Calculated properties

MgBeAl4Si2N8 (Pm), interstitial Na | r2SCAN, against HSE06's band edges | defect's donor level, below the conduction-band bottom: 1.16 eV | defect's acceptor level, above the valence-band top: 5.13 eV | defect's deepest level, from the nearer band edge: 1.16 eV